## Co2AgPd (space group P2/m, No. 10)
LDA results
magnetic moment per atom: 0.92 Bohr magnetons per atom

## (100)-oriented PVO4 surface (space group I-4, No. 82), 7.9 Å film
PBE results
magnetic moment per atom: 0.33 Bohr magnetons per atom

## HfVSe4 (space group P21/c), (001) surface, 11.9 Å film
PBEsol results
magnetic moment per atom: 0.17 Bohr magnetons per atom

## (111)-oriented fcc Co surface, 10.0 Å film
PBE results
magnetic moment per atom: 1.64 Bohr magnetons per atom

## Ni3S2, (10-11) film, about 8 Å thick, with V for the outermost Ni
PBEsol results
magnetic moment per atom: 0.36 Bohr magnetons per atom

## (11-20)-oriented Cr2AsSb surface (space group P-6m2, No. 187), 5.7 Å film
PBE results
magnetic moment per atom: 1.49 Bohr magnetons per atom

## (11-20)-oriented CoCu surface (space group P-6m2, No. 187), 6.2 Å film
vdW-DF-cx results
magnetic moment per atom: 0.87 Bohr magnetons per atom

## Cs2NaFeF6 (space group Fm-3m), (110) surface, 12.3 Å film
LDA+U results
magnetic moment per atom: 0.50 Bohr magnetons per atom

## (11-20)-oriented NiPt surface (space group P-6m2, No. 187), 8.0 Å film
r2SCAN results
magnetic moment per atom: 0.68 Bohr magnetons per atom

## (010)-oriented Mn3Pd2Au surface (space group Cmmm, No. 65), 6.0 Å film
PBE results
magnetic moment per atom: 2.25 Bohr magnetons per atom

## NaLiCr2F8 (space group Immm, No. 71)
PBE+U results
magnetic moment per atom: 0.50 Bohr magnetons per atom

## MoW2Fe3Ge2 (space group Pmmm)
PBEsol results
magnetic moment per atom: 0.84 Bohr magnetons per atom